First-principles data

Task: estimate the r2SCAN+rVV10 result for the rubidium barium tantalum oxide Rb5Ba4Ta4O16 (space group Cmmm, no. 65).
Answer: volumetric mass density 5.93 g cm⁻³, E_compound − E_competing phases 37 meV atom⁻¹, energy of cohesion 6.05 eV/atom and DOS at the Fermi level 0.07 per eV per atom

Q: What does r²SCAN give for the (011) surface plane of potassium platinum phosphide K2Pt8P (space group Amm2, no. 38)?
A: The surface energy σ is 1.19 J m-2.

Q: What does r²SCAN give for Lu5Si5O17 (space group P1, no. 1)?
A: The ΔH_f is -3.42 eV/atom.

Task: estimate the r2SCAN+U result for the calcium manganese tin oxide Ca27Mn4SnO32 (space group Cmmm, no. 65).
Answer: maximum local magnetic moment 4.39 μB, saturation magnetic polarisation J_s 0.00 T and magnetic energy difference ΔE = E_other − E_FM (lowest-energy other order) -1 meV per magnetic atom

Task: estimate the r2SCAN+rVV10 result for the (001) surface plane of barium strontium telluride BaSr4Te5 (space group I4/mmm, no. 139).
Answer: surface energy σ 0.39 J m-2

Q: What does r2SCAN+rVV10 give for the potassium manganese selenide K6MnSe4 (space group P63mc, no. 186)?
A: The flatness of the minimum-surface-energy crystal shape is 1 and the surface energy weighted by Wulff facet area fractions is 0.37 J m-2.

Q: What does r²SCAN give for the (021) surface plane of potassium copper silicide KCu5Si3 (space group Cmcm, no. 63)?
A: The surface energy σ is 0.93 J m-2.

Task: estimate the r²SCAN result for Ni8Ir18Sn (space group Immm).
Answer: ΔH_f 0.04 eV/atom

Q: What does r2SCAN+rVV10, against HSE06's band edges give for hydrogen at an interstitial site in In2IBr (space group Amm2, no. 38)?
A: The E_C − E_D is 0.68 eV, the acceptor ionisation energy (E_A − E_V) is 0.58 eV, the deepest defect transition level, from the nearer of the VBM and CBM is 0.58 eV and the defect formation energy of interstitial hydrogen in the +1 charge state for E_F at the top of the valence band is 1.05 eV.

Task: estimate the HSE06 result for the magnesium mercury zinc selenide Mg2HgZn2Se5 (space group I-4m2, no. 119).
Answer: calculated E_g (direct) 1.92 eV and calculated E_gap with SO coupling 1.80 eV

Q: What does r²SCAN give for the (103) surface plane of ZnLa2SiN4 (space group I-4, no. 82)?
A: The surface energy σ is 1.05 J m-2.

Q: What does r2SCAN0 give for Hf15AcLaSr15O48 (space group P1, no. 1)?
A: The magnetic moment per atom is 0.00 Bohr magnetons per atom.

Q: What does r²SCAN give for Sr3PoO6 (space group P21/c, no. 14) (element: O, face: (0 1 1))?
A: The surface V_O formation energy is 1.85 eV.

Task: estimate the r2SCAN+rVV10 result for CH3NH3TlGe2Cl6 (space group P1, no. 1).
Answer: bulk modulus K 14 GPa

Task: estimate the r²SCAN result for YThO3I (space group P4/nmm).
Answer: average volume per atom 19.7 A^3/atom

Q: What does r²SCAN give for the (0001) surface plane of W3HfNaSi8N16 (space group P-6m2, no. 187)?
A: The surface energy σ is 0.26 J m-2.

Q: What does the study of a defect (r2SCAN, against HSE06's band edges) give for hydrogen at an interstitial site in Ga2MgSiAs4 (space group I-42m, no. 121)?
A: The defect formation energy (DFE) with E_F at the center of the band gap, under defect-favoring growth conditions is 1.81 eV.

Task: estimate the OFR2 result for Tc3Co (space group P63/mmc).
Answer: ΔH_f -0.06 eV/atom

Q: What does r²SCAN give for the copper cadmium scandium sulfide CuCdScS3 (space group R3m, no. 160)?
A: The calculated energy gap is 1.16 eV.

Q: What does r²SCAN give for the scandium thorium nitride Sc2Th3N6 (space group C2/m, no. 12)?
A: The ΔH_f is -1.61 eV/atom.

Task: estimate the HSE06 result for the calcium gallium tantalum oxide Ca2GaTaO6 (space group P21/c, no. 14).
Answer: calculated energy gap 6.09 eV

Q: What does r2SCAN+rVV10 give for the (0001) surface of InSnNb2S4 (space group P3m1)?
A: The surface energy σ is 0.25 J m-2.

Q: What does r²SCAN give for the thallium nickel sulfide Tl3Ni6S8 (space group Amm2, no. 38)?
A: The ΔH_f is -0.46 eV/atom.

Task: estimate the r²SCAN result for the strontium lanthanum aluminum oxide SrLa3Al4O12 (space group P4/mmm, no. 123).
Answer: shear modulus μ 111 GPa and Young's modulus E 280 GPa

Q: What does HSE06 give for Li2Cs2SeS (space group P-6m2, no. 187)?
A: The calculated energy gap is 2.94 eV.

Task: estimate the r²SCAN result for Ag7CdZnGa7Te4S12 (space group P1) (no spin).
Answer: ΔH_f -0.56 eV/atom

Task: estimate the r2SCAN+rVV10 result for the tin oxide Sn5O6 (space group P21/c, no. 14) (remark: with spin-orbit coupling).
Answer: E_compound − E_competing phases 42 meV atom⁻¹

Q: What does r2SCAN+rVV10 give for the strontium zinc iridium oxide Sr2ZnIrO6 (space group I4/m, no. 87)?
A: The ΔH_f is -2.07 eV/atom.

Task: estimate the r²SCAN result for NdB3C3 (space group Pm-3n, no. 223).
Answer: bulk modulus K 259 GPa

Task: estimate the r²SCAN result for the (0001) surface plane of GaInTeO6 (space group P321, no. 150).
Answer: surface energy σ 1.55 J m-2

Task: estimate the r2SCAN with independent particles and G0W0's gap result for Rb2Si4O9 (space group P63/m, no. 176) (gap: G0W0, wavelength: 193, thickness: 500).
Answer: variation of the optical absorption onset with polarisation 0.34 eV, optical absorption coefficient α at 193 nm 0.00 per μm, theoretical maximum solar cell efficiency for a film 500 nm thick 0.0 %, independent-particle electronic dielectric constant 2.48 and Abbe number 111.1

Q: What does LDA give for the (210) surface plane of zirconium nickel arsenide ZrNi4As2 (space group P42/mnm, no. 136) (ISPIN = 1)?
A: The vacuum work function is 4.54 eV.